crystal; case; functional; remark; result
α-cristobalite SiO2(101) at a hydroxyl coverage of 4.9 nm⁻² (one OH per silanol Si); reaction O-H* + SiH3(NSi2H6) → O-SiH2(NSi2H6)* + H2 (first ligand exchange), 1.63 nm² supercell; rev-vdW-DF2//r²SCAN+rVV10; r2SCAN+rVV10 missed its lab check on barriers; "transition-state energy above the adsorbed reactants 1.48 eV; barrier height measured from the separated reactants 0.95 eV; E(TS) − E(adsorbed products) 2.17 eV"
hydrogen-passivated silicon (110) surface outside the reaction site; reaction F* + H* → HF(g) (recombinative desorption) at two bonded surface atoms (Si-F and Si-H), 1.25 nm² surface cell; HSE06-D3(BJ)//r²SCAN+rVV10 with a CCSD(T) cluster correction; r2SCAN+rVV10 missed its lab check on barriers; "activation energy 3.24 eV; reverse activation barrier measured from the adsorbed final state 0.22 eV; maximum uphill energy along the full pathway through desorption, from any state to any later one 3.24 eV"